La3(BO3)S3 (No. 2) by DFT (r2SCAN) => NN B–O separation 1.38 Å, NN La–O separation 2.41 Å, NN La–S separation 2.89 Å
BaGe7P12 (No. 148) by DFT (r2SCAN) => NN P–P separation 2.19 Å, NN Ge–P separation 2.30 Å, NN Ba–P separation 3.54 Å
Sr4MoO6 (No. 15) by r²SCAN+U => NN Mo–O separation 2.04 Å, NN Sr–O separation 2.46 Å